[r2SCAN+rVV10] K3BC2N2 (Imm2, #44): magnetization M = 0.0 μB/atom
[rev-vdW-DF2] HfBeSe3 (Cmc21, #36): magnetization M = 0.0 μB/atom
[r2SCAN] BaCa(CO3)2 (P21/m): magnetization M = 0.0 μB/atom
[r2SCAN] BaTeS3 (R3m, #160): magnetization M = 0.0 μB/atom